Simulation summary

transition-state theory on r2SCAN+rVV10 predicts that the reaction Ru(tmm)(CO)3 → C7H5O3Ru* + H* (by C-H scission; Ru(tmm)(CO)3 = tricarbonyl(trimethylenemethane)ruthenium) at a full inhibitor layer of (dimethylamino)trimethylsilane (bound by SiMe3(NMe2) → SiC5H14N* + ½ H2; 2.0 per nm²) on clean Mo(110) (in-plane cell area 1.54 nm², pressure of the gas 10 Pa) (remark: not checked against measurements; from a constrained structure, not a true saddle; its electronic state is in doubt; the top may be a constrained point on the way into the layer; with estimated vibrations) has a log10 of the net turnover frequency in s⁻¹ at 150 °C, neglecting competing reactions of -4.5, a log10 of the net turnover frequency in s⁻¹ at 250 °C, neglecting competing reactions of -4.0 and a log10 of the net turnover frequency in s⁻¹ at 350 °C, neglecting competing reactions of -3.6. ωB97M-V//ωB97X-D3(BJ) gives the gas-phase dissociative ionization e⁻ + InBr3(py) → InBr3 + pyridine⁺ + 2 e⁻ (py: pyridine) (remark: not checked against measurements) a minimum energy thermochemically required for the reaction at 0 K of 10.45 eV. transition-state theory on HSE06-D3(BJ)//r2SCAN+rVV10 predicts that the reaction MoO2Cl* + H2 → MoHOCl(OH)* on amorphous HfO2 with 6.7 OH per nm², carrying the product of O-H* + MoO2Cl2 → O-MoO2Cl* + HCl (in-plane cell area 1.19 nm², pressure of the gas 10 Pa) (remark: not checked against measurements; a lower path may exist; one patch of a glass that a learned potential made; the product can fall back, so it assumes a further step that takes 1 s; with estimated vibrations) has a log10 of the net turnover frequency in s⁻¹ at 150 °C, neglecting competing reactions of -15.2, a log10 of the net turnover frequency in s⁻¹ at 250 °C, neglecting competing reactions of -14.5, a log10 of the net turnover frequency in s⁻¹ at 350 °C, neglecting competing reactions of -14.1 and a log10 of the net turnover frequency in s⁻¹ at 450 °C, neglecting competing reactions of -13.8. optB88-vdW//rev-vdW-DF2 predicts that the reaction NbH(Cp)* → NbH* + (Cp)* on Si-terminated NbSi2(10-12) (remark: this method puts whole depositions too far uphill; the surface itself rearranges) has a ΔE_rxn (species adsorbed separately) of 2.11 eV. LDA on r2SCAN+rVV10 geometries predicts that an orthorhombic (Pca2_1) Hf0.5Zr0.5O2(001) ferroelectric capacitor with Mo(110) electrodes at zero bias (8-cation-layer ordered-alloy film, bcc-Mo electrodes strained to the film lattice, monodomain, sharp interfaces, P relative to cubic fluorite, topmost cation layer fully substituted with Al, 1/2 O vacancies at the top interface per cation in that layer, P pointing toward the top electrode) (remark: not checked against measurements) has an electric field in the film perpendicular to the interfaces (positive in the polarisation direction) of -3.1 MV/cm. HSE06 on r2SCAN geometries gives an O atom (bonded to 1 In, 1 Ga and 1 Zn; 2.92 Å from the defect) at an O vacancy holding one H (charge +1; as H on metal; the missing O was bonded to 4 In; nearest metals In at 2.0 Å, In at 2.3 Å, In at 2.5 Å, In at 2.7 Å and In at 3.6 Å) in amorphous indium gallium zinc oxide with an atomic ratio of In:Ga:Zn = 2:1:1 (remark: such values missed their lab check; a learned potential made the glass) a NQCC C_Q for ¹⁷O of 2.50 MHz. PBEsol + defect scattering theory gives off-center O on Si's site in RhSi (P213) (remark: not checked against measurements; only the initial slope, as a whole at.% may add far less) a dρ_0/dc (c → 0) of 534 μΩ cm per at.%. r2SCAN-D4//PBE0-D3(BJ) predicts that the gas-phase reaction Rh(MeCp)(C2H4)2 + NH3 → Rh(NH2)(C2H4)2 + MeCpH (remark: not checked against measurements) has a 298 K reaction enthalpy of 196.7 kJ mol⁻¹. PBEsol at r2SCAN's lattice gives C on Al's site next to F on O's site in α-Al2O3 (R-3c) (charge 0, C1 symmetry) an average distance between the defect C atom and 3 neighboring O atoms of 1.495 Å and an average distance between the defect F atom and 2 neighboring Al atoms of 1.863 Å. r2SCAN+rVV10 gives the band of the antisymmetric Ru-O stretch of O bonded to three Ru (8 modes per cell) on Ru(0001), with a quarter layer of O in hcp hollows (2×2) (1.0 nm² surface cell) (remark: such values missed their lab check in r2SCAN+rVV10) an intensity-weighted average harmonic wavenumber of 419 cm^-1. PW6B95-D3(BJ)//ωB97X-D3(BJ) predicts that the pre-reactive complex for gas-phase ligand exchange between MoBr4 and Si2H6 to form MoHBr3 and SiH3SiH2Br (triplet spin state) (remark: not checked against measurements) has an enthalpy minus the summed enthalpies of the isolated reactants, all at 298 K of -16.7 kJ mol⁻¹. r2SCAN + T-matrix and Boltzmann transport predicts that manganese at a substitutional site in C (Fd-3m) (q = -1, defect density 1×10²⁰ cm⁻³, without phonon-carrier scattering) (remark: this method missed its lab check on dopants that give free carriers) has a lattice thermal conductivity at 300 K with a boundary scattering length of 20 nm of 62.1 W/(m K), a lattice thermal conductivity at 300 K with a boundary scattering length of 100 nm of 164 W/(m K) and a lattice thermal conductivity at 300 K with a boundary scattering length of 1000 nm of 315 W/(m K). one-shot HSE06 on r2SCAN+rVV10 orbitals and geometries predicts that a free-standing (110) film of 6 cation layers cut from polar orthorhombic (Pca21) Hf0.5Zr0.5O2 (polar axis c, Hf and Zr in alternate planes, bare) (remark: not checked against measurements) has a specific surface energy (mean of both faces) of 1.58 J/m2, a ΔE_tot w.r.t. the bulk P21/c phase of 670.2 meV per cation and a ΔE_bulk of the parent phase relative to the m-phase (P21/c) of 66.7 meV per cation. ωB97X-D3(BJ) gives gaseous Ti(NH2)2⁻ (doublet, anion of: diamidotitanium) a ZPE correction of 1.263 eV, a lowest harmonic vibrational wavenumber of 110 cm^-1 and an ω_max (harmonic) of 3646 cm^-1. HSE06 ΔSCF predicts that an Al atom (bonded to 4 O at 1.71 to 1.81 Å; 3.6 Å from the defect's centre; 0.3 Å into the amorphous Al2O3 from the interface) at interstitial H (charge -1; 1.5 Å into the amorphous Al2O3 from the interface) in a stack of amorphous Al2O3 on amorphous SiO2 (remark: atoms' shifts narrowly missed their lab check; one small model of the interface; the frozen core made Al's shifts 12% off in test molecules) has an Al 2p binding energy shift relative to the average inside the defect-free amorphous Al2O3 of -0.54 eV. DFT (PBEsol) predicts that rutile TiO2 with 2 Sc_Ti and 1 V_O per 8-f.u. cell (most stable configuration found, (001)-oriented film, 0% in-plane biaxial strain, Imm2 symmetry, axes of the ideal rutile cell (a ≤ b)) (remark: the same calculation in PBEsol on the r2SCAN+rVV10 structure missed its lab check) has a high-frequency dielectric constant along a of 5.72, an optical dielectric constant along the b axis of 5.72 and a high-frequency dielectric constant along c of 6.42. r2SCAN+rVV10 gives the reaction Hf-O + H2O → Hf-OH + H-O of one molecule with one Hf-O bond in vitreous Hf2Si2O5N2 (at one 2.36 Å bond picked as typical, with the attacked Hf bonded to 6 O and 1 N, and the leaving O to 3 Hf at angles of 91° and 124° to the bond, with the molecule beside it, before it reacts) (remark: a learned potential made the glass) a r(Hf_attacked–O_leaving) of 2.31 Å, a distance between the attacked Hf and the O of the molecule of 2.32 Å, a distance between the O of the molecule and the transferred H of 0.97 Å and a distance between the leaving O and the transferred H of 3.21 Å. r2SCAN+rVV10 gives Ge on S's site in free-standing monolayer GeS (puckered) (remark: the same atoms are lower as another defect; such values missed their lab check) a (0/+) CTL above the VBM of -0.07 eV, a (0/+) CTL below the CBM of 2.05 eV, a vacuum-referenced (+1/0) charge transition level of -5.41 eV, a (−/0) CTL above the VBM of 1.40 eV, a (−/0) CTL below the CBM of 0.58 eV and a vacuum-referenced (0/-1) charge transition level of -3.93 eV. HSE06 on r2SCAN geometries predicts that an H atom (neighbours Ga at 1.84 Å (which has 4 O), In at 2.03 Å (4 O); nearest O at 2.48 and 2.62 Å) at an O vacancy holding one H (charge 0; as H on metal; the missing O was bonded to 1 In and 2 Ga; nearest metals In at 1.8 Å, Ga at 1.9 Å, Ga at 2.4 Å, Zn at 2.8 Å and In at 3.0 Å) in amorphous indium gallium zinc oxide with an atomic ratio of In:Ga:Zn = 2:3:1 (remark: a learned potential made the glass; this form is never the stable one in HSE06) has an integrated s spin density within the atom's PAW sphere of 0.073 electrons. HSE06 hybrid DFT predicts that the vacancy-carbon pair (Va(Si)–C(Si)) in 4H-SiC (P63mc) (4H polytype, charge -3, spin 1/2, on the hexagonal site of Si and the quasi-cubic site of Si, about Cs symmetry, nucleus: C with 1 C at 1.67 Å and 3 Si at 1.92 to 1.94 Å, 2.6 Å from the atom with the most spin, mean of 2 alike) has an isotropic ¹³C hyperfine coupling constant of 16.1 MHz, an anisotropic ¹³C HFC A_aniso (A∥ = A_iso + 2A_aniso) of 1.83 MHz, a spin density integrated over the atom's Voronoi cell of 0.015 electrons, a PAW-sphere s spin population of the atom of 0.002 electrons and a site-projected net spin of p character (PAW sphere) of 0.008 electrons. HSE06 ΔSCF on r2SCAN+rVV10 geometries gives a surface O atom (bonded to Ga, In and Zn; 2.5 Å below the adsorbate-free surface's top heavy atom) beside reacted ZnEt2 (split into C2H5Zn (on O) and C2H5 (on In)) on bare a-InGaZnO4 (coverage 0.86 × 10¹⁴ cm⁻²) (remark: its lab check passed, but had no case like this; one small patch, and a learned potential made the glass; other products may be lower) an O 1s core ionization energy (relative to the vacuum level of the surface with no adsorbate, calibrated using one experimental peak) of 536.06 eV and an O 1s core-level shift with respect to the substrate line of 0.01 eV. HSE06 hybrid DFT gives Ta on In's site in bixbyite In2O3 (Ia-3) (on the 24d site with 6 O neighbours at a mean 2.19 Å) a nearest-neighbour Ta–O distance, charge state +2 of 1.95 Å and a Ta dopant offset from the lattice site at q = +2 of 0.02 Å. LAK on r2SCAN geometries predicts that an O atom (of a hydroxyl; neighbours Zn at 1.93 Å (which has 4 O), In at 2.13 Å (6 O), In at 2.29 Å (5 O); H at 1.044 Å; 1.04 Å from the defect) at interstitial H (charge -1; as a hydroxyl; nearest metals Zn at 2.3 Å, Ga at 2.4 Å, Ga at 2.4 Å, In at 2.8 Å and In at 2.9 Å) in amorphous indium gallium zinc oxide with an atomic ratio of In:Ga:Zn = 2:2:1 (remark: such values missed their lab check; a learned potential made the glass; it may ionize in a larger cell; metals trap two of the electrons, and in HSE06 such forms are almost never as stable as charge +1) has a NQCC C_Q for ¹⁷O of -2.03 MHz and a quadrupole asymmetry parameter η of 0.71. RPBE predicts that Cl at the fcc Ir Σ7 (321)[-111] symmetric tilt GB (0.83 nm² per solute atom) (remark: only its sign in r2SCAN was checked against measurements) has a ΔW_sep per solute atom (Rice-Wang), as-cleaved solute site, negative for embrittlement of -3.62 eV. ωB97M-V/SMD//B3LYP-D4 gives the aqueous cleavage of the Zr-O bond of Zr(OH)3-OZr(OH)3 (a cluster model of ZrO2) by HF (3 further explicit waters, etchant at 1 mol/L, a path on which the metal first binds the new group) (remark: this method missed its lab check; the metal has fewer neighbors than in many solids, so may react far more easily than its film; the metal may hold too few waters; ωB97M-V's barriers on metals are below measured ones; forms with a further bridge, which can be much lower, were left out) a Gibbs free energy of activation ΔG‡ at 25 °C for the greatest climb from the reactants or any previously reached minimum of 55.1 kJ mol⁻¹ and a common logarithm of the transition-state theory (TST) rate per bond per second in 1 molar etchant at 25 °C of 3.1. ωB97M-V//ωB97X-D3(BJ) gives gaseous SnF3Br (name: bromotrifluorotin) a weight of Sn-centered 5s orbitals in the relaxed anion's excess-electron orbital of 39 %, a weight of Br-centered 4p orbitals in the relaxed anion's excess-electron orbital of 27 %, a weight of F-centered 2p orbitals in the relaxed anion's excess-electron orbital of 17 %, a weight of Sn-centered 5p orbitals in the relaxed anion's excess-electron orbital of 12 % and an excess-electron orbital RMS radius (optimised anion) of 2.1 Å. HSE06 hybrid DFT gives Si on N's site in β-Si3N4 (P63/m) (on the N site with 3 Si neighbours at a mean 1.73 Å, net spin 1 μB at charge +2 and 0 μB at charge +1) a configuration-coordinate difference ΔQ between the q = +2 and q = +1 equilibrium geometries of 1.16 amu^½ Å and a ΔR_max between charge states +2 and +1 of 0.11 Å. r2SCAN meta-GGA predicts that an O atom (bonded to 1 Ga and 3 Zn at 1.86 to 2.19 Å) in amorphous indium gallium zinc oxide with an atomic ratio of In:Ga:Zn = 1:4:1 (quenched, defect-free, sample ID 2) (remark: such values missed their lab check; a learned potential made the glass) has a NQCC C_Q for ¹⁷O of 3.67 MHz and a quadrupole asymmetry parameter η of 0.79. rev-vdW-DF2 on r2SCAN+rVV10 geometries predicts that one N2 molecule in vitreous Ta2O5 (at one cell's limiting aperture, a ring window of 6 Ta and 6 O atoms, centered 1.48 Å from the closest atom of the undeformed glass, nearest contact N–O 2.38 Å) (remark: not checked against measurements; a learned potential made the glass; bonds of the glass change; a lower path may be missing) has an activation energy for permeation, from the gas phase to the top of the easiest path through the glass of 2.75 eV and a percolation barrier for diffusion through the glass, measured from the deepest site of 2.51 eV. RPBE//r2SCAN+rVV10 gives the reaction HF(g) → HF(surface, split or whole) on clean (110) surface of rutile-phase TiO2 following HF adsorption to a coverage of 1.7 molecules/nm² (1.15 nm² supercell) (remark: not checked against measurements; a rebuilt layer, which a real surface needn't reach; sensitive to the slab's thickness) a mean energy of reaction for building up this coverage from zero of -0.99 eV and a mean energy change of the reaction on going from 0.9 nm⁻² to this coverage of -0.97 eV. transition-state theory on optB88-vdW//r2SCAN+rVV10 predicts that tricarbonyl(trimethylenemethane)ruthenium adsorbed on a full inhibitor layer of butyl(dimethylamino)dimethylsilane (bound by SiMe2(nBu)(NMe2) + H* → SiC6H15* + C2H7N; 2.1 per nm²) on a-SiO2 slab with 4.1 surface OH per nm² (surface cell area 1.45 nm²) (remark: not checked against measurements; one patch of a glass that a learned potential made; the slab has a lower form; with estimated vibrations) has a log10 of the rate coefficient for molecular desorption in s⁻¹ at 150 °C of 11.9 and a log10 of the rate coefficient for molecular desorption in s⁻¹ at 250 °C of 13.0. ωB97X-D3(BJ) gives the reaction MoCl5(g) + SiH4(g) → Mo(SiH3)Cl4(g) + HCl(g) a r(Mo–Cl) of the reacting bond in the first reactant of 2.28 Å, a Mayer bond index for the Mo-Cl bond that reacts in the first reactant of 1.13, a Hirshfeld charge of Mo in the first reactant of 0.65 e, a length of the reacting H–Si bond in the second reactant of 1.48 Å and a Mayer bond order of the reacting H-Si bond in the second reactant of 0.96.